First-principles data

When the reaction C8H18O3P* + H* → C8H18 + HO3P* at a full inhibitor layer of octylphosphonic acid (bound by OctPO3H2 + NH2* → PC8H18O3* + NH3; 4.3 per nm²) on a-Si<sub>3</sub>N<sub>4</sub> surface bearing 4.3 NH<sub>2</sub> groups and 4.3 NH groups per nm² (lateral cell area: 1.16 nm²) is calculated with transition-state theory on optB88-vdW//r2SCAN+rVV10 (remark: r2SCAN+rVV10 missed its lab check on layers' densities and losses; its edge-sharing tetrahedra may be unusually reactive; one patch of a glass that a learned potential made; other bonds change too; the slab has a lower form), the log10 of the net turnover frequency in s⁻¹ at 150 °C, neglecting competing reactions is -18.6, the log10 of the net turnover frequency in s⁻¹ at 250 °C, neglecting competing reactions is -11.9, the log10 of the net turnover frequency in s⁻¹ at 350 °C, neglecting competing reactions is -7.8 and the log10 of the net turnover frequency in s⁻¹ at 450 °C, neglecting competing reactions is -4.8.
We ran transition-state theory on optB88-vdW//r2SCAN+rVV10 on the reaction [C2H3O2]* + Hf(MeCp)2Me2 → Me* + [C2H3O2]Hf(MeCp)2Me* (Hf(MeCp)2Me2 = dimethylbis(methylcyclopentadienyl)hafnium) at a full inhibitor layer of acetic acid (bound by AcOH → C2H3O2* + ½ H2; 7.4 per nm²) on clean W(110) (supercell area 1.48 nm², p<sub>gas</sub> = 10 Pa) (remark: not checked against measurements; from a constrained structure, not a true saddle; its electronic state is in doubt; the final products' energy is unknown; with estimated vibrations) and found that its log10 of the net turnover frequency in s⁻¹ at 150 °C, neglecting competing reactions is -77.7, its log10 of the net turnover frequency in s⁻¹ at 250 °C, neglecting competing reactions is -63.5 and its log10 of the net turnover frequency in s⁻¹ at 350 °C, neglecting competing reactions is -53.8.